Computed values

HSE06 + spin-orbit coupling predicts that n-type carriers in monoclinic AgIn(SeO4)2 (space group C2/m) has a Seebeck coefficient at 300 K (doping 1e+18 per cm³) of -380 μV/K, a Seebeck coefficient at 300 K (doping 1e+19 per cm³) of -192 μV/K and a Seebeck coefficient at 300 K (doping 1e+20 per cm³) of -57 μV/K.

r²SCAN + spin-orbit coupling predicts that n-type carriers in ferroelectric CDA has a Seebeck coefficient at 300 K (doping 1e+18 per cm³) of -407 μV/K, a Seebeck coefficient at 300 K (doping 1e+19 per cm³) of -216 μV/K and a Seebeck coefficient at 300 K (doping 1e+20 per cm³) of -70 μV/K.

HSE06 + spin-orbit coupling gives electrons in Cu2MgSiSe4 (space group Pmn21) a Seebeck coefficient at 300 K (doping 1e+18 per cm³) of -276 μV/K, a Seebeck coefficient at 300 K (doping 1e+19 per cm³) of -109 μV/K and a Seebeck coefficient at 300 K (doping 1e+20 per cm³) of -39 μV/K.

r²SCAN + spin-orbit coupling gives p-type conduction in hexagonal ErAgSi (space group P-62m) (remark: The undoped crystal's own electrons and holes change the coefficient by 10 μV/K or more up to 10²¹ per cm³ at 300 K, up to 10²¹ at 600 K and up to 10²¹ at 900 K, and the second set's often at heavier doping and lower temperature too. Those values, of which some even have their sign reversed, hang on the overlap, and on giving electrons and holes the same relaxation time. r2SCAN can close a real gap. In the DFT code and without spin-orbit coupling, HSE06 gives these bands no gap) a Seebeck coefficient at 300 K (doping 1e+18 per cm³) of -15 μV/K, a Seebeck coefficient at 300 K (doping 1e+19 per cm³) of -15 μV/K, a Seebeck coefficient at 300 K (doping 1e+20 per cm³) of -13 μV/K and a Seebeck coefficient at 300 K (doping 1e+21 per cm³) of 31 μV/K.

r²SCAN + spin-orbit coupling predicts that n-type carriers in monoclinic BaAg2TiF8 (space group P2/m) (remark: The electrons are so heavy that they may hop rather than move in bands, which the calculation assumes) has a Seebeck coefficient at 300 K (doping 1e+18 per cm³) of -712 μV/K, a Seebeck coefficient at 300 K (doping 1e+19 per cm³) of -514 μV/K, a Seebeck coefficient at 300 K (doping 1e+20 per cm³) of -317 μV/K and a Seebeck coefficient at 300 K (doping 1e+21 per cm³) of -135 μV/K.

r²SCAN + spin-orbit coupling gives electrons in Ba2Y2O5 (space group P4/mmm) a Seebeck coefficient at 300 K (doping 1e+18 per cm³) of -453 μV/K, a Seebeck coefficient at 300 K (doping 1e+19 per cm³) of -259 μV/K, a Seebeck coefficient at 300 K (doping 1e+20 per cm³) of -96 μV/K and a Seebeck coefficient at 300 K (doping 1e+21 per cm³) of -22 μV/K.

HSE06 + spin-orbit coupling predicts that n-type carriers in hexagonal LaTiGe3 (space group P6_3/mmc) has a Seebeck coefficient at 300 K (doping 1e+18 per cm³) of -10 μV/K, a Seebeck coefficient at 300 K (doping 1e+19 per cm³) of -10 μV/K, a Seebeck coefficient at 300 K (doping 1e+20 per cm³) of -11 μV/K and a Seebeck coefficient at 300 K (doping 1e+21 per cm³) of -10 μV/K.

HSE06 + spin-orbit coupling predicts that p-type conduction in monoclinic AuTeI (space group P2_1/c) has a Seebeck coefficient at 300 K (doping 1e+18 per cm³) of 525 μV/K, a Seebeck coefficient at 300 K (doping 1e+19 per cm³) of 328 μV/K, a Seebeck coefficient at 300 K (doping 1e+20 per cm³) of 142 μV/K and a Seebeck coefficient at 300 K (doping 1e+21 per cm³) of 48 μV/K.

HSE06 + spin-orbit coupling predicts that n-type carriers in triclinic NbSe2Br2 (space group P-1) has a Seebeck coefficient at 300 K (doping 1e+18 per cm³) of -610 μV/K, a Seebeck coefficient at 300 K (doping 1e+19 per cm³) of -412 μV/K, a Seebeck coefficient at 300 K (doping 1e+20 per cm³) of -220 μV/K and a Seebeck coefficient at 300 K (doping 1e+21 per cm³) of -73 μV/K.

r²SCAN + spin-orbit coupling gives holes in ZrTi2N4 (space group Cmcm) (remark: The undoped crystal's own electrons and holes change the coefficient by 10 μV/K or more up to 10²¹ per cm³ at 300 K, up to 10²¹ at 600 K and up to 10²¹ at 900 K, and the second set's often at heavier doping and lower temperature too. Those values hang on the overlap, and on giving electrons and holes the same relaxation time. r2SCAN can close a real gap. HSE06 gives these bands no gap) a Seebeck coefficient at 300 K (doping 1e+18 per cm³) of 2 μV/K, a Seebeck coefficient at 300 K (doping 1e+19 per cm³) of 3 μV/K, a Seebeck coefficient at 300 K (doping 1e+20 per cm³) of 3 μV/K and a Seebeck coefficient at 300 K (doping 1e+21 per cm³) of 13 μV/K.

r²SCAN + spin-orbit coupling predicts that n-type carriers in hexagonal TlMo3Te3 (space group P6_3/m) (remark: The undoped crystal's own electrons and holes change the coefficient by 10 μV/K or more up to 10²⁰ per cm³ at 300 K, up to 10²¹ at 600 K and up to 10²¹ at 900 K, and the second set's often at heavier doping and lower temperature too. Those values, of which some even have their sign reversed, hang on the overlap, and on giving electrons and holes the same relaxation time. r2SCAN can close a real gap. HSE06 gives these bands no gap) has a Seebeck coefficient at 300 K (doping 1e+18 per cm³) of 26 μV/K, a Seebeck coefficient at 300 K (doping 1e+19 per cm³) of 24 μV/K, a Seebeck coefficient at 300 K (doping 1e+20 per cm³) of -15 μV/K and a Seebeck coefficient at 300 K (doping 1e+21 per cm³) of -6 μV/K.

HSE06 + spin-orbit coupling gives n-type carriers in rhombohedral Bi6O8S (space group R-3) a Seebeck coefficient at 300 K (doping 1e+18 per cm³) of -511 μV/K, a Seebeck coefficient at 300 K (doping 1e+19 per cm³) of -315 μV/K, a Seebeck coefficient at 300 K (doping 1e+20 per cm³) of -138 μV/K and a Seebeck coefficient at 300 K (doping 1e+21 per cm³) of -33 μV/K.

r²SCAN + spin-orbit coupling gives electrons in Bi3W2SbO12 (space group P1) a Seebeck coefficient at 300 K (doping 1e+18 per cm³) of -537 μV/K, a Seebeck coefficient at 300 K (doping 1e+19 per cm³) of -340 μV/K, a Seebeck coefficient at 300 K (doping 1e+20 per cm³) of -152 μV/K and a Seebeck coefficient at 300 K (doping 1e+21 per cm³) of -37 μV/K.

r²SCAN + spin-orbit coupling predicts that holes in ScGa(BO3)2 (space group R-3) has a Seebeck coefficient at 300 K (doping 1e+18 per cm³) of 739 μV/K, a Seebeck coefficient at 300 K (doping 1e+19 per cm³) of 541 μV/K, a Seebeck coefficient at 300 K (doping 1e+20 per cm³) of 344 μV/K and a Seebeck coefficient at 300 K (doping 1e+21 per cm³) of 163 μV/K.

r²SCAN + spin-orbit coupling gives n-type carriers in triclinic C6H4CuN5 (space group P-1) (remark: The electrons are so heavy that they may hop rather than move in bands, which the calculation assumes) a Seebeck coefficient at 300 K (doping 1e+18 per cm³) of -719 μV/K, a Seebeck coefficient at 300 K (doping 1e+19 per cm³) of -521 μV/K, a Seebeck coefficient at 300 K (doping 1e+20 per cm³) of -323 μV/K and a Seebeck coefficient at 300 K (doping 1e+21 per cm³) of -126 μV/K.

HSE06 + spin-orbit coupling predicts that holes in Hg2SO4 (space group P2/c) has a Seebeck coefficient at 300 K (doping 1e+18 per cm³) of 423 μV/K, a Seebeck coefficient at 300 K (doping 1e+19 per cm³) of 231 μV/K, a Seebeck coefficient at 300 K (doping 1e+20 per cm³) of 81 μV/K and a Seebeck coefficient at 300 K (doping 1e+21 per cm³) of 25 μV/K.

r²SCAN + spin-orbit coupling predicts that p-type conduction in rhombohedral YScIn2O6 (space group R3) has a Seebeck coefficient at 300 K (doping 1e+18 per cm³) of 786 μV/K, a Seebeck coefficient at 300 K (doping 1e+19 per cm³) of 588 μV/K, a Seebeck coefficient at 300 K (doping 1e+20 per cm³) of 390 μV/K and a Seebeck coefficient at 300 K (doping 1e+21 per cm³) of 194 μV/K.

HSE06 + spin-orbit coupling predicts that holes in Zn(NO3)2 (space group R-3) (remark: The holes are so heavy that they may hop rather than move in bands, which the calculation assumes) has a Seebeck coefficient at 300 K (doping 1e+18 per cm³) of 771 μV/K, a Seebeck coefficient at 300 K (doping 1e+19 per cm³) of 573 μV/K, a Seebeck coefficient at 300 K (doping 1e+20 per cm³) of 376 μV/K and a Seebeck coefficient at 300 K (doping 1e+21 per cm³) of 186 μV/K.

HSE06 + spin-orbit coupling gives p-type conduction in monoclinic YWN3 (space group P2_1/m) a Seebeck coefficient at 300 K (doping 1e+18 per cm³) of 598 μV/K, a Seebeck coefficient at 300 K (doping 1e+19 per cm³) of 402 μV/K, a Seebeck coefficient at 300 K (doping 1e+20 per cm³) of 226 μV/K and a Seebeck coefficient at 300 K (doping 1e+21 per cm³) of 90 μV/K.

r²SCAN + spin-orbit coupling gives n-type carriers in tetragonal ordered ZnSe0.2S0.8 (space group I-4m2) a Seebeck coefficient at 300 K (doping 1e+18 per cm³) of -278 μV/K, a Seebeck coefficient at 300 K (doping 1e+19 per cm³) of -110 μV/K and a Seebeck coefficient at 300 K (doping 1e+20 per cm³) of -29 μV/K.

HSE06 + spin-orbit coupling gives n-type carriers in trigonal Mg2Ga2S5 (space group P-3m1) a Seebeck coefficient at 300 K (doping 1e+18 per cm³) of -318 μV/K, a Seebeck coefficient at 300 K (doping 1e+19 per cm³) of -141 μV/K and a Seebeck coefficient at 300 K (doping 1e+20 per cm³) of -38 μV/K.

r²SCAN + spin-orbit coupling predicts that p-type conduction in triclinic YPSe2S2 (space group P-1) has a Seebeck coefficient at 300 K (doping 1e+18 per cm³) of 635 μV/K, a Seebeck coefficient at 300 K (doping 1e+19 per cm³) of 437 μV/K, a Seebeck coefficient at 300 K (doping 1e+20 per cm³) of 246 μV/K and a Seebeck coefficient at 300 K (doping 1e+21 per cm³) of 85 μV/K.

HSE06 + spin-orbit coupling gives n-type carriers in monoclinic BaSnV2O8 (space group C2/m) a Seebeck coefficient at 300 K (doping 1e+18 per cm³) of -716 μV/K, a Seebeck coefficient at 300 K (doping 1e+19 per cm³) of -518 μV/K, a Seebeck coefficient at 300 K (doping 1e+20 per cm³) of -320 μV/K and a Seebeck coefficient at 300 K (doping 1e+21 per cm³) of -127 μV/K.

HSE06 + spin-orbit coupling gives holes in AlVO4 (space group P63mc) a Seebeck coefficient at 300 K (doping 1e+18 per cm³) of 766 μV/K, a Seebeck coefficient at 300 K (doping 1e+19 per cm³) of 568 μV/K, a Seebeck coefficient at 300 K (doping 1e+20 per cm³) of 370 μV/K and a Seebeck coefficient at 300 K (doping 1e+21 per cm³) of 172 μV/K.